Computed values

Formula & Case & Theory & Remark & ΔE_seg for the most stable segregation site, bulk Cu substitutional reference (negative = attractive) [eV] \\
\hline
Mo at the Σ27 (115)[1-10] symmetric tilt grain boundary in fcc Cu & one solute atom per 1.00 nm² & r²SCAN & this method missed its lab check & -0.46 \\